DFT (r2SCAN) predicts that ZnMgS2 [No. 31] (temperature: 600 K) has a 100 × F_cubic/F_harmonic at classical thermal displacements of 29, a percent of heat-carrying phonon scattering due to four-phonon processes of 18 and a coherences' conductivity κC as a percentage of total lattice thermal conductivity of 3. hybrid DFT (HSE06) predicts that Pd(NO3)2 [P21/c] has a high-frequency relative permittivity of 3.26, an index of refraction of 1.81, a linear birefringence of 0.196, a reflectance in the transparent region below the gap of 0.082 and an electronic polarizability volume of 10.8 Å³ per formula unit.